Computed values

According to r2SCAN, Li2In2W3TeO16 (P2) has a G-modulus of 54 GPa and a tensile modulus of 141 GPa. At the r2SCAN level, the (010) surface of HfTi2N3 (Pnma) shows a surface energy per unit area of 1.5 J/m2. At the r2SCAN level, Hf2Pt2N (P-3m1) shows a bulk elastic modulus of 168 GPa. At the HSEsol level, RbAs<sub>3</sub>O<sub>6</sub> (P-1) shows a computed E<sub>gap</sub> of 5.0 eV. At the r2SCAN+rVV10 level, SnGe<sub>7</sub> (P-43m) shows a density of 5.41 g/cm^3, a formation energy with respect to competing phases of 34 meV per atom and a cohesive energy per atom of 3.95 eV atom⁻¹. At the r2SCAN level, HfTiO<sub>4</sub> (I4<sub>1</sub>md) shows a G-modulus of 108 GPa and a tensile modulus of 280 GPa. At the HSE06 level, Ag<sub>4</sub>AuRu<sub>3</sub>(SO<sub>4</sub>)<sub>8</sub> (P-1) shows an average volume per atom of 14 Å³ per atom. At the r2SCAN+U+rVV10 level, the (010) surface of Cu(NO3)2 (Pmn21) shows an ionization potential of 7.8 eV. At the r2SCAN level, the Rh<sub>3</sub>Si(1 0 1) surface (I4/mcm) (remark: on (101), next to Rh) shows a kinetic barrier to dissociative adsorption of H<sub>2</sub>O gas with the r2SCAN meta-GGA of 0.34 eV, a dissociation barrier of adsorbed H<sub>2</sub>O (r2SCAN) of 0.89 eV, a transition-state (TS) energy for H<sub>2</sub>O splitting at the r2SCAN level of 0.34 eV and a r2SCAN final-state (FS) energy of H<sub>2</sub>O split into neighbouring adsorbates of -0.59 eV. According to r2SCANh, CuSc<sub>31</sub>Se<sub>32</sub>S<sub>16</sub> (C2/m) has a computed electronic band gap E<sub>g</sub> with SOC included of 0.88 eV, a density of 4.03 g/cm^3 and a formation energy with respect to competing phases of 19 meV per atom. At the r2SCAN level, the NiPd<sub>3</sub>Si<sub>4</sub>(0 1 6) surface (P2<sub>1</sub>/m) (without spin polarization) shows a surface energy per unit area of 1.4 J/m2. In the lab, CaB2O2(OH)4 (C2/c) shows a density of 2.54 g/cm³ (vimsite). According to r2SCAN, vimsite (CaB<sub>2</sub>O<sub>2</sub>(OH)<sub>4</sub>) has a density of 2.55 g/cm^3, a formation energy with respect to competing phases of 0 meV per atom and a cohesive energy per atom of 5.21 eV atom⁻¹. At the HSE06 level, TiTe<sub>2</sub>O<sub>6</sub> (C2) shows a magnetic moment of 0.0 μ_B/atom. According to HSE06, PbLu<sub>2</sub>S<sub>4</sub> (Fd-3m) has a computed E<sub>gap</sub> of 2.7 eV. According to r2SCAN+rVV10, RaCdSiTe<sub>4</sub> (Ama2) has a formation energy from the elements of -0.8 eV atom⁻¹. At the r2SCAN+rVV10 level, the Na<sub>5</sub>In<sub>2</sub>Ga<sub>3</sub>O<sub>10</sub>(1 0 0) surface (I-4) shows an ionization potential of 5.4 eV. According to r2SCAN, Zn4PS2Br (I-4) has a density of 4.27 g/cm^3, a formation energy with respect to competing phases of 15 meV per atom and a cohesive energy per atom of 2.82 eV atom⁻¹. At the r2SCAN level, the NaFePt<sub>2</sub>(0 1 0) surface (Pnma) shows a surface energy per unit area of 1.1 J/m2. At the r2SCAN level, Sc17Ti4Ta4C21 (P-1) shows a G-modulus of 119 GPa and a tensile modulus of 284 GPa. At the r2SCAN level, TiSi<sub>2</sub>N<sub>4</sub> (R-3m) shows a computed E<sub>gap</sub> of 1.1 eV. At the r2SCAN level, ZnB4N4 (P31m) shows a formation energy from the elements of -1.1 eV atom⁻¹. According to HSE06, kyanite-type Al<sub>2</sub>GeO<sub>5</sub> has an average volume per atom of 10 Å³ per atom. At the optB86b-vdW level, NaRu11O44(BrO3) (P1) shows a density of 3.44 g/cm^3 and a formation energy with respect to competing phases of 43 meV per atom. Measurements on CdSiAs2 (I-42d) find a band gap of 1.55 eV (chalcopyrite, 298 K, direct). According to evGW0 from r2SCAN, chalcopyrite CdSiAs2 (I-42d) has a lowest direct quasiparticle bandgap at the evGW₀ level of 1.60 eV.